OsVTa6 [I4/mmm, No. 139]
functional: r²SCAN
ΔE_f: -0.20 eV/atom

ZrHfBa2N4 [P4mm, No. 99]
functional: r2SCAN shifted to the HSE06 gap
refractive index extrapolated to infinite wavelength: 2.51
high-frequency dielectric constant: 6.30
refractive index at 589 nm: 2.77
long-wavelength Δn: 0.131
optical birefringence at 589 nm: 0.024
direct absorption onset at α = 1 μm⁻¹: 2.19 eV

La3LuZr4O14 [R-3m]
functional: r²SCAN
E above hull: 31 meV per atom
crystal binding energy relative to isolated atoms: 7.35 eV/atom
mass per unit volume: 6.37 g/cm3

Pb3CuZr5 [P63/mcm, No. 193]
functional: r²SCAN
mean Bader effective charge Q_B of Zr: 1.18 e
mean Bader effective charge Q_B of Cu: -1.29 e
mean Bader effective charge Q_B of Pb: -1.54 e